{"formula": "TlZnCl3", "sg": "Cc", "case": "Te substituting for Cl (site 2 of 3), 1 in 18", "xc": "HSE06", "lattice constant a [Å]": 8.267, "lattice constant b [Å]": 11.54, "lattice constant c [Å]": 7.101, "mean distance from the doped site to its nearest neighbour [Å]": 2.576, "change in volume per atom [%]": 2.634}
{"formula": "Cr3MoFe16Rh4", "sg": "P-43m", "xc": "r2SCAN", "remark": "doubtful", "net magnetic moment [μB per atom]": 2.33}
{"formula": "(100) K2AgVSe4 surface", "sg": "Fddd", "case": "5.9 Å slab", "xc": "r2SCAN", "surface energy [J/m²]": 0.69}
{"formula": "NaAuI4O12", "sg": "P1", "case": "silicon substituting for iodine (Si_I) (site 2 of 4), 1 in every 8 substituted", "xc": "PBEsol", "substitution energy [eV]": -4.37}
{"formula": "NbIr", "sg": "P4/mmm", "case": "rhenium substituting for iridium (Re_Ir), 1 in every 16 substituted", "xc": "r2SCAN+SOC", "density of states within about 0.4 eV of the Fermi level [states/eV per atom]": 0.852}
{"formula": "Y4ScSe4", "sg": "I4/m", "case": "Zr substituting for Y, 1 in 16", "xc": "PBEsol", "density of states within about 0.4 eV of the Fermi level [states/eV per atom]": 0.613}
{"formula": "Sc3Au2AlZn3", "sg": "Cm", "xc": "r2SCAN", "formation energy [eV per atom]": -0.63}
{"formula": "(010) Y3Au2Ge4 surface", "sg": "C2/m", "case": "8.7 Å slab", "xc": "r2SCAN", "density of states within about 0.2 eV of the Fermi level [states/eV per atom]": 0.333}
{"formula": "TiW6", "sg": "R-3m", "case": "tantalum substituting for titanium (Ta_Ti), 1 in every 4 substituted", "xc": "HSE06", "density of states within about 0.4 eV of the Fermi level [states/eV per atom]": 0.339}
{"formula": "CdZnS2", "sg": "P-4m2", "case": "(100) surface, 9.8 Å film", "xc": "r2SCAN", "electron affinity [eV]": 3.93}
{"formula": "Mg3Y3Au2Ga", "sg": "P-62m", "xc": "optB88-vdW", "remark": "doubtful", "density of states within about 0.2 eV of the Fermi level [states/eV per atom]": 0.619}
{"formula": "YTaO4", "sg": "Pmn2_1", "lab value": "YTaO4 (phase not stated): optical gap 5.2 eV (luminescence excitation spectrum)", "xc": "HSEsol", "calculated widest gap near the Fermi level [eV]": 4.725, "calculated gap between filled and empty levels [eV]": 4.725}
{"formula": "CaB2H8", "sg": "P4_2/m", "case": "yttrium substituting for calcium (Y_Ca), 1 in every 4 substituted", "xc": "HSE06", "substitution energy [eV]": 1.33}
{"formula": "BaAl2Ge2", "sg": "I4/mmm", "case": "(100) surface, 8.5 Å film", "xc": "vdW-DF2", "work function [eV]": 4.04}
{"formula": "(001) Ta2V2C3 surface", "sg": "C2/m", "case": "14.9 Å slab", "xc": "HSE06", "calculated band gap [eV]": 0.00}
{"formula": "GdSF", "sg": "P4/nmm", "case": "neutral Li interstitial, 24-atom cell", "xc": "PBEsol", "largest shift of a host atom [Å]": 0.086}
{"formula": "Mn6CoGe", "sg": "C2/m", "xc": "PBEsol", "volume [Å³ per atom]": 11.0}
{"formula": "Sr2Pt3Zn6", "sg": "P-62m", "case": "(10-10) surface, 20.0 Å film", "xc": "HSE06", "density of states within about 0.2 eV of the Fermi level [states/eV per atom]": 0.315}
{"formula": "In3SbTe2", "sg": "P-3m1", "xc": "r2SCAN", "lattice constant a [Å]": 4.373, "lattice constant c [Å]": 10.65, "density [g/cm³]": 6.795, "mean distance to the nearest neighbour [Å]": 3.058, "shortest distance between two atoms [Å]": 3.014}
{"formula": "Ca3Zn2Ga9", "sg": "C2/m", "case": "barium substituting for calcium (Ba_Ca) (12-fold site), 1 in every 6 substituted", "xc": "optB88-vdW", "density of states within about 0.4 eV of the Fermi level [states/eV per atom]": 0.348}
{"formula": "HoBi2O4Cl", "sg": "P4/mmm", "case": "scandium substituting for holmium (Sc_Ho), 1 in every 4 substituted", "xc": "r2SCAN", "net spin moment of the cell [μB]": 12, "largest spin moment on one atom [μB]": 3.966}
{"formula": "Rh2Pd3", "sg": "R-3m", "xc": "r2SCAN", "lattice constant a [Å]": 2.736, "lattice constant c [Å]": 33.36, "density [g/cm³]": 12.09, "mean distance to the nearest neighbour [Å]": 2.689, "shortest distance between two atoms [Å]": 2.624}
{"formula": "(010) HgZn3STe3 surface", "sg": "Amm2", "case": "8.5 Å slab", "xc": "r2SCAN+rVV10", "electron affinity [eV]": 4.81}
{"formula": "Y2HfN3", "sg": "P-3m1", "case": "zirconium substituting for hafnium (Zr_Hf), 1 in every 4 substituted", "xc": "r2SCAN", "density of states within about 0.4 eV of the Fermi level [states/eV per atom]": 0.183}
{"formula": "Hf2TiS5Se", "case": "neutral vacant sulfur site (Va_S) (site 3 of 5) in a sheet, simulation box of 27 atoms", "xc": "HSE06", "ionization potential [eV]": 5.68}
{"formula": "(101) InGaTe2 surface", "sg": "I4/mcm", "case": "10.4 Å slab", "xc": "HISS", "electron affinity [eV]": 4.20}
{"formula": "Zr4Ag", "sg": "I4/mmm", "case": "neutral interstitial carbon (C_i), simulation box of 25 atoms", "xc": "HSE06", "density of states within about 0.4 eV of the Fermi level [states/eV per atom]": 0.754}
{"formula": "fcc Ir", "case": "substitutional germanium (Ge_Ir), 1 in every 27 substituted", "xc": "r2SCAN+SOC", "density of states within about 0.4 eV of the Fermi level [states/eV per atom]": 0.891}
{"formula": "Sc7NiCl12", "sg": "R-3", "xc": "HSE06", "calculated gap between filled and empty levels [eV]": 1.095, "largest spin moment on one atom [μB]": 0.659}
{"formula": "(110) ScAuZnAl surface", "sg": "F-43m", "case": "11.4 Å slab", "xc": "PET-MAD-S 1.6 (machine-learned potential)", "surface energy [J/m²]": 1.07}
{"formula": "(11-20) CoCu2Al surface", "sg": "R3m", "case": "5.2 Å slab", "xc": "HSE06", "density of states within about 0.2 eV of the Fermi level [states/eV per atom]": 0.283, "spin polarisation near the Fermi level [%]": -5.44, "largest spin moment on one atom [μB]": 1.988}
{"formula": "VCo7", "sg": "P-6m2", "case": "Fe substituting for Co (site 2 of 3), 1 in 21", "xc": "r2SCAN", "remark": "doubtful", "density of states within about 0.4 eV of the Fermi level [states/eV per atom]": 0.828, "spin polarisation near the Fermi level [%]": -62.27, "net spin moment of the cell [μB]": 27.89, "largest spin moment on one atom [μB]": 2.722}